Calculated properties

| compound | symmetry | theory | result |
|---|---|---|---|
| Zr3S | P4_2/n, #86 | r²SCAN | net moment 0.0 μB per atom |
| ordered Hg0.25Cd0.75Se | P-43m, #215 | G0W0@HSE06 | least direct gap by G0W0 from HSE06 1.41 eV; excess of the least direct gap over the band gap by G0W0 from HSE06 0.00 eV |